Computed values

[r2SCAN+D3(BJ)] TaMoS3Se (Cm), I substituting for S (site 1 of 3), 1 in 18: substitutional energy = 0.81 eV
[GGA-PBEsol] (110)-oriented Al5Ni3Pt2 surface (P4/mmm), 8.3 Å film: DOS near EF (about ±0.2 eV) = 0.457 states/eV per atom
[DFT-LDA] TiInAg3Se4 (P-43m): average volume per atom = 26.1 Å³/atom
[GGA-PBEsol] (110)-oriented chalcopyrite copper gallium ditelluride surface, 6.4 Å film: specific surface energy = 0.38 J/m^2
[GGA-PBEsol] RhNb (Pmma), Ti atom occupying a Nb lattice site (TiNb) (site 2 of 2), 1 in 12 (remark: doubtful): substitutional energy = -0.41 eV
[HISS] Sn2Si5C4Ge3 (P1): DOS near EF (about ±0.4 eV) = 0.082 states/eV per atom
[r2SCAN meta-GGA] (110)-oriented Pd4Fe surface (I4/m), 12.9 Å film (remark: doubtful: it includes the strain energy of another functional's geometry): specific surface energy = 1.83 J/m^2
[r2SCAN+D3(BJ)] Sn2V2S3Se5 (Cm), sheet, 1 layer: DOS near EF (about ±0.2 eV) = 0.269 states/eV per atom, near-EF spin polarization = 56.55 %, maximum site-projected spin moment = 1.228 μ_B
[HSE06 hybrid DFT] Li2CsH6N3 (Cmcm), Ge atom occupying a N lattice site (GeN) (5-fold site), 1 in 12 (remark: doubtful: it includes the strain energy of another functional's geometry): substitutional energy = 2.26 eV
[r2SCAN meta-GGA] (0001)-oriented CrMo2 surface (P-3m1), 5.3 Å film: work function Φ = 3.82 eV
[MACE-MPA-0 (machine-learned potential)] Co2RuMo3Si3 (P3m1), Ga atom occupying a Si lattice site (GaSi) (next to 3 Co, 3 Mo, 1 Ru and 3 Si), 1 in 12: substitutional energy = 0.53 eV
[DFT-LDA] (110)-oriented antifluorite rubidium(I) oxide surface (Fm-3m), 4.7 Å film: valence band maximum below the vacuum level = 1.77 eV